Simulation summary

Crystal	Case	Functional	Remark	Largest pinhole diameter after desorption of the least strongly bound molecule [angstrom]	Fractional surface coverage by the molecules' van der Waals spheres	Diameter of the largest opening between the molecules [angstrom]	Mean height of the topmost atoms of the molecules above the surface [angstrom]
pristine W(110)	full inhibitor layer of trimethylamine (bound by NMe3 → C3H8N* + ½ H2), surface cell area 1.48 nm², 3.4 molecules nm⁻²	r²SCAN+rVV10	its electronic state is in doubt	3.3	0.84	1.6	4.1